[r²SCAN-D4//PBE0-D3(BJ)] the gas-phase reaction MoCl3(OiPr)2 → MoCl3(OiPr) + OiPr (remark: not checked against measurements): bond dissociation enthalpy at 298 K = 273.1 kJ/mol
[PBE0-D3(BJ)] gas-phase reaction GaBr3(NH2Me) → GaBr3 + MeNH2 (remark: this method missed its lab check): bond dissociation enthalpy at 298 K = 138.4 kJ/mol, molar reaction entropy Δ_rS_m at 298 K and 1 bar = 155 J/(mol K)